Ca5LaAg4Ga2 (I4mm), far pair; HISS (remark: doubtful: it includes the strain energy of another functional's geometry); pair association energy (negative favors association) -0.418 eV
Sr2NiPt5Ga8 (Imma), far pair; HISS (remark: doubtful: it includes the strain energy of another functional's geometry); pair association energy (negative favors association) -0.040 eV
Ge3Ga2Si31 (Fmm2), middle pair; DFT (PBEsol) (remark: doubtful); pair association energy (negative favors association) 0.045 eV
orthorhombic Ni7AgB4 (Imma), dopant pair: middle; r2SCAN+SOC (remark: doubtful: it includes the strain energy of another functional's geometry); pair association energy (negative favors association) -0.221 eV